Computed values

Within LDA on r2SCAN+rVV10 geometries, a freestanding Hf0.5Zr0.5O2 membrane with (211) faces and 5 cation layers, derived from the antipolar orthorhombic Pbca polymorph (indexed on a 10.0 × 5.2 × 5.1 Å cell, Hf and Zr in alternate planes, with 4 × (O replaced by 2 F) on each face per 90 Å² cell) (remark: not checked against measurements) is found to have a γ_surf (mean of both faces, relative to the crystal and free HF and H2O at 0 K) of -0.13 J m⁻², a relative energy (references: monoclinic P21/c bulk, free HF and free H2O, 0 K) of -10.9 meV per cation, a total energy of the corresponding bulk phase relative to the bulk m-phase (P21/c) of 26.8 meV per cation, a substitution energy per O replaced with 2 F, relative to the clean slab, with HF as reactant and H2O as by-product (negative if exothermic) of -2.286 eV and a magnitude of the vacuum-level offset between the two faces of 0.06 eV.